Simulation summary

compound & symmetry & case & functional & Seebeck coefficient (1e+18 cm⁻³ doping, 300 K) [μV/K] & Seebeck coefficient (1e+19 cm⁻³ doping, 300 K) [μV/K] & Seebeck coefficient (1e+20 cm⁻³ doping, 300 K) [μV/K] \\
\hline
Heusler Ru$_2$SnTi & Fm$\bar{3}$m & valence-band holes & HSE06 with spin–orbit coupling & 408 & 217 & 68 \\